Computed values

Ni$_2$CuAl (space group I4/mmm, #139)
functional: DFT-r2SCAN
avg. Bader charge (Ni): -0.83 e
avg. Bader charge (Cu): -0.24 e
avg. Bader charge (Al): 1.91 e

Y2ZnAs (space group Amm2)
functional: DFT-r2SCAN
avg. Bader charge (Y): 1.52 e
avg. Bader charge (Zn): -1.24 e
avg. Bader charge (As): -1.81 e

AuRu(SO$_4$)$_2$ (space group P$\bar{1}$, #2)
functional: DFT-r2SCAN
avg. Bader charge (Au): 0.61 e
avg. Bader charge (Ru): 1.74 e
avg. Bader charge (S): 4.06 e
avg. Bader charge (O): -1.31 e

YScAg$_4$ (space group Cmmm, #65)
functional: DFT-r2SCAN
avg. Bader charge (Y): 1.67 e
avg. Bader charge (Sc): 1.57 e
avg. Bader charge (Ag): -0.81 e

PdSe$_2$ (palladium diselenide) (space group C2/m, #12)
functional: DFT-r2SCAN
avg. Bader charge (Pd): 0.23 e
avg. Bader charge (Se): -0.12 e

Ba$_4$GdSbO$_8$ (space group Cmmm, #65)
functional: DFT-r2SCAN
avg. Bader charge (Ba): 1.55 e
avg. Bader charge (Gd): 2.09 e
avg. Bader charge (Sb): 3.01 e
avg. Bader charge (O): -1.41 e

Ba$_2$AgAl$_3$Ge$_4$ (space group P$\bar{4}$m2, #115)
functional: DFT-r2SCAN
avg. Bader charge (Ba): 1.24 e
avg. Bader charge (Ag): -0.29 e
avg. Bader charge (Al): 1.32 e
avg. Bader charge (Ge): -1.54 e

C$_6$H$_{18}$N$_4$O$_6$ (space group P2$_1$/c, #14)
functional: r2SCAN+rVV10
avg. Bader charge (C): 0.12 e
avg. Bader charge (H): 0.19 e
avg. Bader charge (O): -0.58 e
avg. Bader charge (N): -0.15 e

Zr3CoC (space group Cmcm)
functional: DFT-r2SCAN
avg. Bader charge (Zr): 1.38 e
avg. Bader charge (Co): -1.96 e
avg. Bader charge (C): -2.17 e

natrite (soda ash)
functional: DFT-r2SCAN
avg. Bader charge (Na): 0.89 e
avg. Bader charge (C): 2.33 e
avg. Bader charge (O): -1.37 e

IrZn (space group C2/m, #12)
functional: DFT-r2SCAN
avg. Bader charge (Ir): -0.57 e
avg. Bader charge (Zn): 0.57 e

BaRhBi (space group C2/m, #12)
functional: r2SCAN+rVV10
avg. Bader charge (Ba): 1.24 e
avg. Bader charge (Rh): -0.77 e
avg. Bader charge (Bi): -0.48 e